aqueous conversion of [Hf(HO2)(O2)(OH)3(H2O)]²⁻ (distorted pentagonal bipyramidal, singlet, ligand bound by 3 O, protonated at O) to [Hf(HO2)2(OH)4]²⁻ (octahedral, singlet, ligand bound by 2 O, protonated at O ×2), balanced by liquid water; ligand, in any protonation state: peroxide; r2SCAN-D4/SMD//B3LYP-D4 with no outer waters (remark: not checked against measurements); ΔG° at 25 °C 5.7 kJ mol⁻¹
the aqueous conversion of [Fe(C2H7O7P2)(H2O)4]²⁺ (octahedral, sextet, ligand bound by 2 phosphoryl O, protonated at alcohol O and phosphoryl O ×3) to [Fe(C2H7O7P2)(H2O)5]²⁺ (octahedral, sextet, ligand bound by 1 phosphoryl O, protonated at alcohol O and phosphoryl O ×3), balanced by liquid water; ligand, in any protonation state: 1-hydroxyethane-1,1-diphosphonate; ωB97M-V/SMD//B3LYP-D4 with no outer waters (remark: not checked against measurements); ΔG° at 25 °C 9.7 kJ mol⁻¹